Computed values

## Cd4Al6O12S (I-43m)
SevenNet-l3i5+D3(BJ) (machine-learned potential) results
longitudinal speed of sound in a polycrystal: 6.027 km/s
transverse speed of sound in a polycrystal: 2.840 km/s
elastic Debye temperature: 383.6 K